r²SCAN + spin-orbit coupling predicts that LaIrGe3 in I4mm (r2SCAN structure) has a ballistic conductance per area (across the (001) plane) of 0.358 ×10¹⁵ S/m², a ballistic conductance per area (across the (100) plane) of 0.297 ×10¹⁵ S/m², a ballistic conductance per area (across the (110) plane) of 0.288 ×10¹⁵ S/m², a ballistic conductance per area (across the (101) plane) of 0.319 ×10¹⁵ S/m² and a ballistic conductance per area (across the (111) plane) of 0.300 ×10¹⁵ S/m².
ωB97X-D3(BJ) gives gaseous AlH2(OMe)⁻ (doublet, anion of: dihydrido(methoxo)aluminium) a zero-point energy of 1.444 eV, a lowest harmonic wavenumber of 85 cm-1 and a highest harmonic wavenumber of 2990 cm-1.
DFT-r2SCAN predicts that a Ga atom (neighbours O at 1.90, 1.93, 1.94, 1.98 and 2.01 Å; nearest metal Ga at 2.81 Å; 5.56 Å from the defect) at interstitial H (charge 0; as a hydroxyl; nearest metals Ga at 2.4 Å, Ga at 2.6 Å, Ga at 2.6 Å, Ga at 3.2 Å and Ga at 3.2 Å) in am-Ga2O3 (remark: a learned potential made the glass; this form is never the stable one in HSE06) has a net s spin on the atom (in its PAW sphere) of 0.005 electrons, a net p spin on the atom (in its PAW sphere) of 0.002 electrons and a net d spin on the atom (in its PAW sphere) of 0.001 electrons.
HSE06-D3(BJ)//r²SCAN+rVV10 gives the reaction O-Zr(C5H5)(NMe2)2* + O3 → O-Zr(C5H5)(NMe2)(NMeCH2-OOOH)* (oxidant's insertion; following O-H* + ZrCp(NMe2)3 → O-Zr(C5H5)(NMe2)2* + HNMe2; the grafted Zr is bonded to one O of the surface) on silanol-terminated SiO2(101) in the α-cristobalite structure, αOH = 4.9 OH/nm² (single silanols only) (surface cell area 1.63 nm²) (remark: not checked against measurements; a lower path may exist; an electron probably moves on adsorption; one determinant describes ozone poorly; the surface has already gained unpaired spins) an activation barrier (from the adsorbed state) of 0.70 eV.